At the r²SCAN level, BAs [F4̄3m, #216] (shear plane (110), shear direction [11̄0], remaining stresses zero) shows a distance between the B-As neighbours that the load stretches most (at 17.5% shear strain) of 2.091 Å, a distance between the B-As neighbours that the load stretches most (at 21% shear strain) of 2.099 Å, a distance between the B-As neighbours that the load stretches most (at 24.5% shear strain) of 2.107 Å, a distance between the B-As neighbours that the load stretches most (at 28% shear strain) of 2.115 Å, a distance between the B-As neighbours that the load stretches most (at 31.5% shear strain) of 2.124 Å and a distance between the B-As neighbours that the load stretches most (at 35% shear strain) of 2.134 Å.